{"compound": "TaAu(110)", "space_group": "#123", "system": "12.2 Å slab", "method": "r²SCAN+D3(BJ)", "γ_surf [J m-2]": 2.54}
{"compound": "LaPdPb", "space_group": "P-62m", "system": "(10-10) surface, 13.4 Å film", "method": "DFT-r2SCAN", "work function φ [eV]": 2.88}